Calculated properties

Within DFT-PBEsol, In5SnSb3Te [P1, triclinic] (uniaxially strained by -1.2% along [010]) is found to have a volume per atom of 35.0 Å³/atom.
Within r2SCAN+rVV10, Cu2CdTiS2Se2 [Fmm2, orthorhombic] (remark: doubtful) is found to have a directionally averaged hole effective mass (harmonic mean) of 0.948 m₀.